formula & symmetry & case & functional & remark & result \\
\hline
SiH₃N(CH₃)₂ on W(110) & - & - & rev-vdW-DF2 & - & adsorption-induced change in zero-point energy 0.01 eV; adsorbate net charge from Bader charge analysis -0.60 e; adsorption-induced work function change at a coverage of one adsorbate per 1.14 nm² -0.70 eV; highest-frequency harmonic mode of the adsorbate 2999 cm^-1 \\
pristine RuAl(110) & - & surface Al atom (bonded to 6 Ru and 3 Al, and to F of the adsorbate; level with the adsorbate-free surface's top heavy atom) beside reacted SiF4 (split into F3Si (on Ru) and F (on Al and Ru)), coverage 1.00 per nm² & RPBE ΔSCF on r2SCAN+rVV10 geometries & its lab check passed, but had no case like this; other products may be lower & Al 2p3/2 relative binding energy (substrate line set to zero) 0.75 eV \\
wurtzite aluminum nitride & - & carbon interstitial, charge +1, spin 1/2, about Cs symmetry, nucleus: Al with 4 N at 1.85 to 1.91 Å, 1.91 Å from the atom with the most spin & hybrid DFT (HSE06) & the isotropic part lacks core polarization & ²⁷Al principal hyperfine constant A_ii (smallest in magnitude) -4.49 MHz; ²⁷Al principal hyperfine constant A_ii (middle in magnitude) -5.79 MHz; largest-magnitude principal value of the ²⁷Al hyperfine tensor -7.23 MHz \\
amorphous In-Ga-Zn-O (In:Ga:Zn = 1:1:2) & - & Zn atom (bonded to 5 O at 2.01 to 2.18 Å), defect-free, quenched sample 3 & DFT (r2SCAN) & such values missed their lab check; a learned potential made the glass & ⁶⁷Zn NQCC (C_Q) 15.2 MHz; quadrupolar asymmetry parameter η_Q 0.16 \\
PZT 50/50 & R3m, No. 160 & substitutional copper impurity at the lead site, on the 3a site with 9 O neighbours at a mean 2.77 Å & DD-RSH-CAM & this charge state isn't settled & d_NN(Cu–O) at q = +1 1.85 Å; displacement of Cu from the lattice site in charge state +1 1.51 Å; d_NN(Cu–O) at q = 0 1.95 Å; displacement of Cu from the lattice site in charge state 0 1.41 Å; d_NN(Cu–O) at q = -3 2.15 Å; displacement of Cu from the lattice site in charge state -3 1.14 Å \\
beta-silicon nitride & P6₃/m, No. 176 & substitutional calcium impurity at the silicon site & DFT (r2SCAN) & this charge state isn't settled & Bader charge of the Ca atom in charge state +1 1.52 e \\
reaction Si2H6* → 2 SiH3* on Si-terminated MnP-type RhSi(011) (axes b < a < c) & - & - & harmonic transition-state theory on optB88-vdW//rev-vdW-DF2 & the same calculation in rev-vdW-DF2 missed its lab check on barriers; the barrier may be far too high, as the path may not begin at the reactant's lowest pose; only an estimate, as no saddle converged & decadic logarithm of the forward rate coefficient in s⁻¹ at 200 °C 7.3; decadic logarithm of the forward rate coefficient in s⁻¹ at 300 °C 8.6; decadic logarithm of the forward rate coefficient in s⁻¹ at 400 °C 9.5; base-10 logarithm of the per-site reverse rate constant in s⁻¹ at 300 °C and unit coverages -3.6; log10 of the reactive sticking coefficient at 300 °C -2.1 \\
wurtzite gallium nitride & P6₃mc, No. 186 & gallium-on-nitrogen antisite defect, charge 0, spin 1, about C3v symmetry, nucleus: N with 4 Ga at 1.93 to 1.97 Å, 3.25 Å from the atom with the most spin, mean of 6 alike & DD-PBE0 on HSE06 geometries & - & a_iso(¹⁴N) 10.3 MHz; b(¹⁴N) in A∥ = a + 2b 1.83 MHz; ¹⁴N quadrupole coupling constant e²qQ/h 0.39 MHz; spin-up minus spin-down electron count in the atom's Voronoi cell 0.074 electrons \\
an isolated pair of neutral Mn and Ga atoms & - & lowest electronic state found, positive if the Ga end is positive & scalar-relativistic r2SCAN & - & electric dipole moment μ(r = 2 Å) -1.30 D; electric dipole moment μ(r = 2.2 Å) -1.46 D \\
Ti(CH3CH(CH3)O)2(NH2) adsorbed on N/Ti-terminated TiN(100) & - & - & RPBE//rev-vdW-DF2 & the same calculation in rev-vdW-DF2 missed its lab check & formation energy with Ti(s), CH₄(g), H₂O(g), NH₃(g) and H₂(g) as reference species 2.60 eV \\
gas-phase ion-pair formation e⁻ + SnMe(NH2)2 → Sn(NH2)2⁺ + CH3⁻ + e⁻ & - & - & r2SCAN-D4//ωB97X-D3(BJ) & not checked against measurements & thermochemical onset at 0 K 9.26 eV \\
hydroxylated α-Al2O3(0001), with 15.3 bridging OH per nm² & - & band of the O-H stretch of OH bonded to two Al (5 modes per cell) at the reacting site after the step O-H* + HfI4 → O-HfI3* + HI, 1.4 nm² cell & DFT (PBEsol) & not checked against measurements; the product may have lower forms & I_IR per cell (E ⊥ surface) 190 km/mol \\